Task: estimate the PBEsol ΔSCF on r2SCAN+rVV10 geometries result for a surface Al atom (bonded to 3 N; 2.1 Å below the adsorbate-free surface's top heavy atom) beside reacted InMe3 (split into C2H6In (on Al and F) and CH3 (on Al)) on AlN(0001) with 3/4 ML of F (1 ML = one per top-layer Al atom) (coverage 1.00 per nm²) (remark: its lab check passed, but had no case like this; the slab has an unscreened polarization field; the slab's own field lowers the top's lines by roughly 0.55 eV against the substrate's; other products may be lower).
Answer: Al 2p3/2 BE shift from the substrate signal 0.61 eV